Calculated properties

| crystal | symmetry | system | functional | remark | result | expt. |
|---|---|---|---|---|---|---|
| carbon ditelluride (CTe₂) | P4₂/mnm, No. 136 | - | DFT (LDA) | - | reciprocal of the direction-averaged inverse hole effective mass 0.405 m_0 | - |
| Sr2ZrO2Te2 | I4/mmm | - | mBJ | - | reciprocal of the direction-averaged inverse hole effective mass 0.406 m_0; median optical transition energy E_med 4.981 eV | - |
| CsCrSO6 | P312 | - | mBEEF | - | reciprocal of the direction-averaged inverse hole effective mass 1.502 m_0; largest local spin magnetic moment μ_spin 1.242 μ_B | - |
| silver indium iodide (AgIn₄I₅) | R3̄m, No. 166 | - | DFT (PBEsol) | - | reciprocal of the direction-averaged inverse hole effective mass 0.266 m_0; G_Hill 5.58 GPa; isotropic Young's modulus in the Voigt–Reuss–Hill (VRH) scheme 15.44 GPa; elastic stiffness constant C11 26.14 GPa; elastic stiffness constant C12 18.95 GPa | - |
| cesium magnesium zinc arsenide (CsMg₂Zn₂As₃) | Pmmm, No. 47 | - | DFT (LDA) | - | reciprocal of the direction-averaged inverse hole effective mass 0.249 m_0 | - |
| potassium scandium thallium bromide (K₂ScTlBr₆) | R3, No. 146 | - | DFT (PBEsol) | doubtful | reciprocal of the direction-averaged inverse hole effective mass 1.564 m_0 | - |
| Ca₂Cu₂O₂S₂Zn | I4/mmm, No. 139 | -3% biaxial strain in the (100) plane | DFT (r2SCAN) | - | reciprocal of the direction-averaged inverse hole effective mass 0.701 m_0; E_strain 15.31 meV atom⁻¹; average of the two in-plane principal stresses (tension taken as positive) -5.786 GPa | - |
| lithium strontium gold oxide (LiSr₂AuO₄) | P4/mmm, No. 123 | - | DFT (PBEsol) | - | reciprocal of the direction-averaged inverse hole effective mass 1.268 m_0 | - |
| ruthenium tetroxide (RuO₄) | C2/c, No. 15 | +2% biaxial strain in the (001) plane | DFT (LDA) | - | reciprocal of the direction-averaged inverse hole effective mass 1.995 m_0; E_strain 1.533 meV atom⁻¹; average of the two in-plane principal stresses (tension taken as positive) 0.852 GPa | - |
| gold rhodium oxide (AuRhO₂) | R3̄m, No. 166 | - | DFT (PBEsol) | - | reciprocal of the direction-averaged inverse hole effective mass 2.239 m_0; G_Hill 49.84 GPa; isotropic Young's modulus in the Voigt–Reuss–Hill (VRH) scheme 137.7 GPa; elastic stiffness constant C11 253.8 GPa; elastic stiffness constant C12 126.0 GPa; elastic stiffness constant C13 166.4 GPa | - |
| Ge₂HfO₈Si | Pmmm, No. 47 | - | DFT (PBEsol) | - | reciprocal of the direction-averaged inverse hole effective mass 1.740 m_0; G_Hill 127.6 GPa; isotropic Young's modulus in the Voigt–Reuss–Hill (VRH) scheme 325.9 GPa; Poisson's ratio from the Hill-averaged bulk and shear moduli 0.277; aggregate compressional wave velocity VP 7.871 km/s; S-wave velocity of the polycrystalline material 4.372 km/s | - |
| theta-alumina | - | +2.25% shear strain between [100] and [010] | DFT (r2SCAN) | - | reciprocal of the direction-averaged inverse hole effective mass 4.062 m_0; E_strain 1.994 meV atom⁻¹; shear stress 3.012 GPa | - |
| copper gallium aluminum sulfide (Cu₂GaAlS₄) | I4̄, No. 82 | - | DFT (PBEsol) | - | reciprocal of the direction-averaged inverse hole effective mass 0.501 m_0 | - |
| H₄O₂SSeSi₂ | Pc, No. 7 | - | MS-PBEl | - | reciprocal of the direction-averaged inverse hole effective mass 2.749 m_0 | - |
| carbon tetrabromide (CBr₄) | I4̄2m, No. 121 | - | rVV10 | - | reciprocal of the direction-averaged inverse hole effective mass 1.330 m_0 | - |
| Ba₂O₇PbSi₂ | I4/mmm, No. 139 | at 10 GPa | DFT (PBEsol) | - | reciprocal of the direction-averaged inverse hole effective mass 1.093 m_0 | - |
| sodium barium lanthanum bromide (NaBaLaBr₆) | P3, No. 143 | +1% biaxial strain in the (0001) plane | DFT (r2SCAN) | doubtful | reciprocal of the direction-averaged inverse hole effective mass 0.941 m_0 | - |
| Cl₂SSb₂SeZn | Cm, No. 8 | - | DFT (PBEsol) | - | reciprocal of the direction-averaged inverse hole effective mass 0.662 m_0; G_Hill 16.06 GPa; isotropic Young's modulus in the Voigt–Reuss–Hill (VRH) scheme 39.52 GPa; median optical transition energy E_med 3.910 eV; Poisson's ratio from the Hill-averaged bulk and shear moduli 0.231 | - |
| barium palladium oxide (BaPdO₃) | P6₃/mmc, No. 194 | - | hybrid DFT (HSE06) | doubtful | reciprocal of the direction-averaged inverse hole effective mass 2.084 m_0 | - |
| C6H4F4Br2As2 | P-1 | - | rVV10 | - | reciprocal of the direction-averaged inverse hole effective mass 1.747 m_0; G_Hill 4.55 GPa; isotropic Young's modulus in the Voigt–Reuss–Hill (VRH) scheme 11.98 GPa; Poisson's ratio from the Hill-averaged bulk and shear moduli 0.317 | - |
| C10H5Cl2NO2 | P-1 | at 3 GPa | DFT (LDA) | - | reciprocal of the direction-averaged inverse hole effective mass 4.216 m_0 | - |
| 3R-molybdenum diselenide | - | - | vdW-DF-cx | - | reciprocal of the direction-averaged inverse hole effective mass 0.995 m_0 | MoSe2 (phase not stated): hole mass = 0.67 m_e (monolayer, spin-resolved, lighter of two spin-split valence bands) |
| zinc-blende SiSn | - | +1.5% biaxial strain in the (111) plane, other dimensions held | GLLB-SC | - | reciprocal of the direction-averaged inverse hole effective mass 0.099 m_0 | - |
| CdNa₂S₃SeSi | P2, No. 3 | - | DFT (r2SCAN) | - | reciprocal of the direction-averaged inverse hole effective mass 1.062 m_0; energy relative to the ordered Cm structure -0.333 meV atom⁻¹ | - |